We ran DFT (r2SCAN) on an O atom (bonded to 2 In and 2 Ga; 3.98 Å from the defect) at interstitial H (charge -1; as H on metal; nearest metals Ga at 1.8 Å, In at 2.0 Å, Ga at 2.9 Å, In at 2.9 Å and In at 3.0 Å) in InGaZnO4 in the amorphous phase (remark: not checked against measurements; a learned potential made the glass; usually not the lowest form at this charge; without the cell's charged background, about 0.2 eV higher per unit of positive charge; with the core hole its sign may differ) and found that its initial-state O 1s core-level binding energy shift relative to the O average in the defect-free film is -0.31 eV and its initial-state O 1s core-level binding energy shift relative to the same atom in the defect-free structure is -0.53 eV.